Simulation summary

Measurements on GeS2 (phase not stated) find a band gap of 3.4 eV. Calculations on germanium disulphide (space group I-42d, No. 122) with DD-RSH-CAM yield a calculated band gap of 4.5 eV.